Calculated properties

Q: What does r2SCAN give for an N dangling bond (backed by two Si) with Se in place of the N near the interface of SiO2 on Si3N4 (6.0 Å into the amorphous Si3N4 from interface 2) (remark: one site in one model; the glass itself may hold the carrier; the same calculation in HSE06 missed its lab check)?
A: The transition level above valence band of amorphous Si3N4 (+1/0) is 0.03 eV.